DFT results

Calculations on triclinic Mo3ReO12 (P1, triclinic) with r2SCAN+U, at 300 K with vibrations yield a V(300 K) from r2SCAN+U including phonons of 13.70 Å³ per atom.